With DFT-r2SCAN, we obtain for a Zn atom (bonded to 4 O; 3.66 Å from the defect) at interstitial H (charge -1; as H on metal; nearest metals Zn at 1.6 Å, Zn at 1.7 Å, In at 3.2 Å, In at 3.2 Å and Ga at 3.3 Å) in amorphous-phase InGaZnO4 (remark: not checked against measurements; a learned potential made the glass; usually not the lowest form at this charge; without the cell's charged background, about 0.2 eV higher per unit of positive charge; with the core hole its sign may differ) an initial-state zinc 1s core-electron binding energy minus its mean value in the film without defects of 0.24 eV and a Zn 1s binding energy shift without final-state effects, relative to the same atom in the absence of the defect of -0.03 eV.